amorphous oxide with a metal composition of In:Ga:Zn = 1:3:2, O atom (bonded to 3 Ga and 1 Zn; 3.32 Å from the defect) at an O vacancy (charge 0; the missing O was bonded to 3 Ga; nearest metals Ga at 1.4 Å, Ga at 1.6 Å, Ga at 3.3 Å, Zn at 3.3 Å and Zn at 3.3 Å) by LAK on r2SCAN geometries (remark: such values missed their lab check; a learned potential made the glass) -> nuclear quadrupole coupling constant C_Q of ¹⁷O -3.12 MHz
bare monoclinic ZrO2(-111), ordered monolayer of the phosphonic acid C18H39O3P (R-PO(OH)2 → RPO3H* + H*, R = octadecyl, H* on a surface anion), 4.51 molecules per nm², 2 per cell by BEEF-vdW on rev-vdW-DF2 geometries (remark: this kind of calculation missed its lab check; such changes were mostly too negative; a proton has passed between the heads, so the equation gives their average form) -> coating-induced vacuum level shift without band bending -0.94 eV
the aqueous cleavage of the Si-F bond of Si(SiH3)3-F (a cluster model of silicon after a halogen's etch) by water (helped by H3PO4), 3 further explicit waters, etchant at 1 mol/L, direct path with no adduct by ωB97M-V/SMD//B3LYP-D4 (remark: this method missed its lab check; the change with temperature is unreliable) -> ΔG‡(80 °C, largest rise from reactants or any earlier minimum) 85.2 kJ/mol, decadic logarithm of the Eyring–Polanyi rate per bond in s⁻¹ at 80 °C with etchant at 1 mol dm⁻³ 0.3, ΔG‡(160 °C, largest rise from reactants or any earlier minimum) 102.3 kJ/mol, decadic logarithm of the Eyring–Polanyi rate per bond in s⁻¹ at 160 °C with etchant at 1 mol dm⁻³ 0.6
a-C:H with 36 at.% H (modeled as C96H54), reaction C=C + H2O → C(OH)-CH of one molecule with one C=C bond, at one 1.34 Å bond picked as typical, with the attacked C bonded to 1 H and 2 C, and the double bond's other C to 3 C at angles of 117° and 126° to the bond by transition-state theory on r2SCAN+rVV10 (remark: not checked against measurements; the glass is a bond-switching model; no tunnelling or back reaction) -> log10 of the frequency factor in s⁻¹ at 25 °C, zero-point term included 14.1, log10 rate coefficient (s⁻¹, molecule already at the bond, 400 °C) -4.3, lg r at 400 °C (reaction frequency r per bond in s⁻¹, gas uptake equilibrated at 1 bar) -14.3, log10 of the frequency factor in s⁻¹ at 400 °C, zero-point term included 13.1, log10 rate coefficient (s⁻¹, molecule already at the bond, 900 °C) 2.8, lg r at 900 °C (reaction frequency r per bond in s⁻¹, gas uptake equilibrated at 1 bar) -5.9
bare tungsten(110), reaction MoF6 → MoF5* + F* at a full inhibitor layer of acetylacetone (enol) (bound by Hacac → C5H7O2* + ½ H2; 2.7 per nm²), lateral cell area: 1.48 nm² by optB88-vdW//r2SCAN+rVV10 (remark: not checked against measurements; the inhibitors move aside, over an unknown barrier) -> ΔE_r for forming the adsorbed products from the non-interacting reactants -1.93 eV
isolated slab with 8 metal-atom layers built from bulk P42/nmc HfO2 in the (112) orientation, Miller indices referred to a 3.6 × 3.6 × 5.2 Å cell, 1 NH3 adsorbed per 36 Å² surface cell on each side by r2SCAN+rVV10 (remark: not checked against measurements; it may have no barrier to the lower form; only metastable) -> Δd_1,2/d_bulk (cation layers counted from the surface, average of both surfaces) -8.4 %, Δd_2,3/d_bulk (cation layers counted from the surface, average of both surfaces) 4.0 %, Δd_3,4/d_bulk (cation layers counted from the surface, average of both surfaces) 0.2 %, Δd_4,5/d_bulk (cation layers counted from the surface, average of both surfaces) 0.1 %
Al7BN8 (space group Cm), point defect La_{B}, ordered compound, μ_i set to the pure elements by r2SCAN with HSE06 band edges (remark: not converged with the cell's size; not checked against measurements) -> midgap formation energy -0.74 eV, most stable charge state with the Fermi level at midgap 0.00 e
one extra Mg atom in 7% F fluorosilicate glass (SiOF), +1 charge state, Fermi level at the middle of the gap, averaged over supercells using the most stable site in each by HSE06 on r2SCAN geometries (remark: not checked against measurements; the glass is a bond-switching model) -> solution energy relative to an isolated Mg atom -1.05 eV
beta-Si3N4, Al_{Si}–C_{N} pair, charge +1, spin 1/2, on the N site with 3 Si at a mean 1.73 Å, about C1 symmetry, nucleus: N with 2 Si at 1.71 Å and 1 Al at 1.79 Å, 3.07 Å from the atom with the most spin by DD-PBE0 on HSE06 geometries -> a_iso(¹⁴N) 9.49 MHz, ¹⁴N dipolar HFCC A_dip (A∥ = A_iso + 2A_dip) 2.92 MHz, C_Q(¹⁴N) -1.63 MHz, spin density integrated over the atom's Voronoi cell 0.054 electrons
gas-phase reaction CHI3 → CHI2 + I by ωB97M-V//PBE0-D3(BJ) -> BDE_298 177.5 kJ/mol, reaction free energy at 298 K and 1 bar 134 kJ/mol, reaction free energy at 500 K and 1 bar 104 kJ/mol, reaction free energy at 700 K and 1 bar 73 kJ/mol
product complex (PC) for the ligand exchange Zn(CH3)2(g) + AlCl3(g) → Zn(CH3)Cl(g) + Al(CH3)Cl2(g), in the singlet electronic state by ωB97X-D3(BJ) -> length of the Zn–C bond that is cleaved in the reaction 4.64 Å, Mayer bond order of the Zn–C bond broken in the reaction 0.00, length of the Al–Cl bond that is cleaved in the reaction 2.26 Å, Mayer bond order of the Al–Cl bond broken in the reaction 0.67, d(Zn–Cl) for the bond formed by the reaction 2.33 Å, Mayer bond order (MBO) of the Zn–Cl bond created during the reaction 0.54
gas-phase dissociative ionization e⁻ + MoO2(OEt) → MoO(OEt) + O⁺ + 2 e⁻ by B2GP-PLYP-D3(BJ)//ωB97X-D3(BJ) (remark: not checked against measurements) -> thermochemical threshold E_th(0 K) 20.22 eV
an adlayer of atomic F on Si/Ti-terminated Ti5Si3(0001), 1.44 nm² cell by harmonic free energies on RPBE//rev-vdW-DF2 (remark: not checked against measurements; rough, and ignores reactions; a lower bound, as no denser layer was counted) -> equilibrium surface density of the adlayer, 200 °C, 10 Pa F2 18.1 per nm², equilibrium surface density of the adlayer, 300 °C, 10 Pa F2 18.1 per nm², equilibrium surface density of the adlayer, 400 °C, 10 Pa F2 18.1 per nm²
a-SiO2 functionalized with OH at 4.1 groups/nm², surface O atom (bonded to Si; accepting an H bond from N, accepting an H bond from O; 0.4 Å below the adsorbate-free surface's top heavy atom) beside reacted Al(NMe2)3 (turned into C6H20AlN3 (with H2 from the slab, on O)), coverage = 0.69/nm2 by r2SCAN on r2SCAN+rVV10 geometries (remark: one small patch, and a learned potential made the glass; the surface is metastable, as it has a lower form; other products may be lower) -> ground-state Bader charge of O -1.54 e, O Bader charge (core-hole state, incl. hole charge) -0.86 e
HfCl4 on OH-terminated 4H-SiC(0001), all top-layer Si dangling bonds capped by OH, non-dissociative adsorption, θ = 1.02 nm⁻² by r2SCAN+rVV10 (remark: an idealized termination) -> distortion energy of the surface on adsorption 0.01 eV, adsorbate distortion energy 0.01 eV, interaction energy of the strained adsorbate and surface in the distortion/interaction analysis -0.46 eV, non-local dispersion part of the adsorption energy -0.32 eV, ΔZPE of adsorption 0.01 eV, highest harmonic vibrational frequency of the adsorbate 398 cm⁻¹
elementary step CH3C(C)C(CH3)CHO* + O* → CH3C(C)C(CH3)CO* + OH* on Ru(10-15) by rev-vdW-DF2 (remark: this method missed its lab check) -> activation energy relative to the separately adsorbed reactants 1.88 eV
P at the Se site of monolayer SnSe in its puckered, phosphorene-type phase (free-standing) by HSE06 (remark: a carrier spreads over the cell; such sites, shapes and spins missed their lab check) -> overall spin moment when the charge is 0 1 μB, d_min(P–Sn) in charge state 0 2.60 Å, Bader (QTAIM) charge of the P atom, q = 0 -1.06 e
MoOF4 + Si2H6 → MoO(SiH3)F3 + SiH3F (silylation, gas phase) by r2SCAN-D4 on a saddle from the learned potential OrbMol-v2 (remark: not checked against measurements; DFT didn't confirm this saddle) -> saddle-point electronic energy on the singlet PES relative to the reactant asymptote 113.3 kJ/mol
Si3N4 on GaN(1-100), N atom (bonded to 1 H at 1.02 Å and 3 Ga at 1.90 to 1.94 Å; 1.0 Å into the GaN from the interface) in a stack by HSE06 (remark: one small model of the interface) -> ground-state IAO charge of N -0.83 e
Ag at the coincidence interface of Cu(111) with Al-terminated wurtzite AlN(0001), substituting on the most compressed Cu site, one solute atom per 0.72 nm², matched at 13:9 surface cells, rotated by 13.9°, AlN strained by -2.2% and -2.2% by r²SCAN (remark: not checked against measurements; an idealized interface, with no sites tried inside the AlN) -> dopant or impurity segregation energy, bulk Cu substitutional site as zero (negative if trapped) 0.03 eV
gaseous Al(C5Me5)Me, name: methyl(pentamethylcyclopentadienyl)aluminium by ωB97X-D3(BJ) -> shortest distance from the central aluminum atom to a ligand carbon atom 2.000 Å, longest Al–C distance from the central atom to a ligand 2.334 Å, C-Al-C5Me5 angle 129 degrees
Si2N2O (space group Cmc21), F on O's site next to P on Si's site, charge 0, atom: Si with 1 F at 1.59 Å and 3 N at 1.71 Å, 1.6 Å from the defect by PBEsol ΔSCF on r2SCAN geometries (remark: such values missed their lab check; the frozen core may make Si's shifts 10 to 20% too large) -> Si 2p core-level shift relative to the perfect crystal 0.15 eV
silicon dangling bond backed by one germanium, one oxygen and one silicon atom near the interface of HfO2/SiO2 on Si0.5Ge0.5(001) strained to the silicon lattice, 0.7 Å into the Si0.5Ge0.5 from interface 1, the upper (001) face of Si0.5Ge0.5 against SiO2, total charge 0, reaction: Si• + H2 → Si-H + H by LC-ωPBE (remark: one path at one site in one model; the released atom ends up bonded, not free; the same calculation in HSE06 missed its lab check) -> forward energy barrier 1.20 eV, reverse barrier 1.03 eV, energy difference between final and initial states, E_f − E_i 0.17 eV
anosovite-type Ta3N5, point defect C_{i} by HSE06 -> nearest-neighbour distance d_NN of C (neighbour: N), charge +4 1.35 Å, nearest-neighbour distance d_NN of C (neighbour: N), charge +2 1.34 Å, nearest-neighbour distance d_NN of C (neighbour: N), charge -2 1.50 Å
WC (space group P-6m2), dissolved Ag, rich limits set by the pure elements or spontaneous vacancies, ignoring other compounds by PBEsol on r2SCAN geometries (remark: not checked against measurements) -> activation energy for interstitial diffusion at equilibrium under W-rich conditions, referenced to the most stable site 9.37 eV, activation energy for interstitial diffusion at equilibrium under C-rich conditions, referenced to the most stable site 9.86 eV
gas-phase EI fragmentation WF5(OH) + e⁻ → [WF4(OH)]⁺ + F + 2e⁻ by B2GP-PLYP-D3(BJ)//ωB97X-D3(BJ) (remark: not checked against measurements) -> thermochemical threshold E_th(0 K) 13.26 eV
H-covered Si(001)-2×1, with one Ge atom just under the site, reaction SiCl2(g) + H* → SiHCl2* (insertion in a surface bond) at a surface Si atom, 2.36 nm² cell by RPBE//r2SCAN+rVV10 (remark: not checked against measurements) -> adsorption energy before reaction, E(adsorbed) − E(separated) 0.28 eV, energy change on going from the separated reactants to the product -1.18 eV
(10-14) MnCl2 surface, reaction Mn(py)* + pyridine(g) → Mn(py)2* (py = pyridine) at a top Mn atom (originally bonded to 5 Cl), lateral cell area of 1.58 nm² by RPBE//r2SCAN+rVV10 (remark: not checked against measurements; a state may be metastable) -> ligand-uptake reaction energy 0.48 eV
alpha-Cr2Ti, r²SCAN geometry by LAK -> resistivity–mean free path product, constant-λ approximation 14.0 ×10⁻¹⁶ Ω m²
perovskite SrTiO3:Ba (3 Ba_Sr per 4 f.u.), lowest arrangement found, (110) film at -2% biaxial strain, space group Pmm2 by PBEsol (remark: not checked against measurements; for one orientation of the dopants) -> E(strained) − E(stress-free) 45.7 meV per formula unit, average biaxial stress (+ tensile, − compressive) -6.7 GPa
Si (space group Fd-3m), recoiling Si atom, primary knock-on atom with 4 bonds to Si, directed along [-1 0.03 0.54], 40° from head-on with a bonded neighbor, aimed 1.1 Å wide of the Si atom 3.7 Å ahead, 144-atom system at 0 K by r2SCAN molecular dynamics (remark: not checked against measurements; the damage lies in a narrow window, as a stronger kick left none; may be too low, as the damage wasn't relaxed; from the kinematics of one head-on collision with a free atom) -> minimum hydrogen ion kinetic energy to reach the recoil threshold for any stable defect 177 eV, minimum helium ion kinetic energy to reach the recoil threshold for any stable defect 54.3 eV, minimum boron ion kinetic energy to reach the recoil threshold for any stable defect 29.5 eV, minimum fluorine ion kinetic energy to reach the recoil threshold for any stable defect 24.6 eV, minimum argon ion kinetic energy to reach the recoil threshold for any stable defect 24.4 eV, minimum arsenic ion kinetic energy to reach the recoil threshold for any stable defect 29.9 eV
W in place of one N atom in the top plane of the N-terminated ε-TaN(10-11) surface, W shifts off the site during geometry optimization by BEEF-vdW on rescaled rev-vdW-DF2 geometries (remark: the same calculation in rev-vdW-DF2 missed its lab check on pure metals; reference state: metastable, as a structure with a displaced host atom lies over 1 eV lower) -> energy of segregation from the corresponding site 4.8 Å deep to this site (negative if favorable) -5.09 eV